Simulation summary

We ran r²SCAN+U on the sodium silver cerium bromide NaAg₂CeBr₆ in R3 and found that its nearest neighbours (Ag–Br) is 2.84 Å, its nearest neighbours (Ce–Br) is 2.93 Å and its nearest neighbours (Na–Br) is 2.93 Å.
We ran r²SCAN on intermetallic DyGa in Cmcm and found that its nearest neighbours (Ga–Ga) is 2.59 Å and its nearest neighbours (Dy–Ga) is 3.04 Å.